* a-SiO2 terminated by OH at an areal density of 4.1 nm⁻², band of the skeletal bend at CH bonded to two C and Hf (mixed with the skeletal bend at Hf bonded to five C, N and two O; bend of CH bonded to two C and Hf; 2 modes per cell) at the reacting site before the step O-H* + (O)2Hf(C5H5)(NMe2)* → (O)3Hf(C5H5)* + HNMe2 (earlier: HfCp(NMe2)3 binds at O-H and loses NMe2 as HNMe2, then the grafted group loses NMe2 as HNMe2 to another O-H), simulation cell of 1.5 nm²: GGA-PBEsol (remark: not checked against measurements; one small patch, and a learned potential made the glass) integrated IR absorption intensity per cell, polarised along the surface normal 0.4 km/mol